First-principles data

According to PBEsol on HSE06 geometries, Hf-site Sr paired with Hf-site W (Sr(Hf)–W(Hf)) in m-hafnium(IV) oxide (charge +1, spin 1/2, about C1 symmetry, nucleus: W with 7 O at 1.80 to 2.24 Å, part of the defect, 3.87 Å from the atom with the most spin) (remark: transition-metal guests' couplings missed their lab check; this charge is never the stable one; the isotropic part lacks core polarization) has a dipolar hyperfine constant T(¹⁸³W) (A∥ = A_iso + 2T) of 0.04 MHz.